HSE06 run on 2H-BaNiO3 (P63/mmc) finished: scattering efficiency of the strongest Raman line above 50 cm⁻¹ in HSE06 = 1304.6 10⁻⁹ per cm and steradian, scattering efficiency of all the Raman lines above 50 cm⁻¹, longitudinal ones aside, in HSE06 = 2523.0 10⁻⁹ per cm and steradian, share of the strongest Raman line in the spectrum's area, in HSE06 = 52 %, highest vibration at Γ, without the longitudinal shift, in HSE06 = 667 cm⁻¹
PBEsol+U, on the structure from r²SCAN+U, of the electrons alone, at long wavelengths run on AlW3O8 (P-1) finished: birefringence = 0.139, refractive index = 2.404
r²SCAN+rVV10 run on BaAlON (Pbca) finished: formation energy = -2.14 eV per atom
full matrix elements in PBEsol, on HSE06's bands run on RuSi2 (Cmce) finished: hole mobility from full matrix elements = 1500 cm²/(V s)
r²SCAN run on Ti2AuN (P6_3/mmc) finished: volume = 13.3 Å³ per atom
r²SCAN run on LiTiWCo2As3 (P3m1) finished: magnetic moment = 0.00 μB per atom
PBEsol run on MnOs3B8 (P6_3/mmc) finished: bulk modulus = 341 GPa
r²SCAN run on Bi2Sb2C3H6Te5Cl2 (P1) finished: volume = 23.6 Å³ per atom